Compound, Symmetry, Method, Hydrogenic donor binding energy [meV], Effective Bohr radius of a hydrogenic donor [Å], Static dielectric constant for point-charge screening
Ca3GeSe2S2, Cm, r2SCAN+rVV10, 19.1, 26.1, 14.3
Cd3BeO4, "Pnma, orthorhombic", r²SCAN, 28.9, 23.1, 10.7
HgCdBe2Se4, "I-4, tetragonal", r2SCAN+rVV10, 19.1, 32.4, 11.7
MgZnO2, I41/amd, r²SCAN, 22.06, 21.0, 15.4
Sr2Mg2CuAs3, P63/mmc, r2SCAN+rVV10, 35.2, 13.3, 14.8
Y2MgHfS6, P21/c, r²SCAN, 50.8, 6.9, 20.3
CdZn2GeAs2S2, "I-4m2, tetragonal", r²SCAN, 11.4, 53.8, 11.7
InSbO4 (indium antimonate), "I41md, tetragonal", r²SCAN, 24.27, 23.9, 12.4
LiHgZnInSe2S2, P1, r2SCAN+rVV10, 19.4, 33.1, 11.2
MgHg4S5, "I-4m2, tetragonal", r2SCAN+rVV10, 3.3, 129.5, 17.0
CuAu-ordered InAlAs2, "P-4m2, tetragonal", r²SCAN, 7.8, 74.4, 12.4
Ca3GeSe3S, "P21, monoclinic", r2SCAN+rVV10, 23.5, 21.5, 13.9